ZnCd₃SeTe₃ (space group R3m, No. 160) by GGA-PBEsol (remark: without LO-TO splitting) -> highest zone-center phonon 191 cm⁻¹
CdPbSe₂ (space group R3̄m, No. 166), -1.5% (0001) biaxial strain by GGA-PBEsol -> energy relative to the unstrained cell 3.319 meV/atom, mean in-plane stress, positive in tension -1.349 GPa
ZnCd₂S₃ (space group I4̄m2, No. 119), +1.5% (001) biaxial strain by PET-OMat-S (machine-learned potential) -> volume 24.3 Å³ per atom
SrLi₄ (space group P6₃/mmc, No. 194), [0001] axis strained by +2.4%, remaining dimensions unchanged by WC -> density of states within about 0.4 eV of the Fermi level 0.619 states/eV per atom